When TiAgGa (Amm2) is calculated with MS-B86bl, the energy of formation is -0.27 eV per atom.
When Mg3BeS2Se2 (R3m) is calculated with r2SCAN+D3(BJ), the energy of formation is -1.36 eV per atom.
When Al2BiSe (R-3m) is calculated with DFT (PBEsol), the energy of formation is -0.11 eV per atom.
When Sr2Ag2AsPO8 (Amm2) is calculated with hybrid DFT (HSE06), the energy of formation is -1.99 eV per atom.